With HLE17, we obtain for Cd2MnI6 in No. 162 (with the lattice vectors of Ca2MnI6) a magnetic moment of 0.6 Bohr magnetons per atom.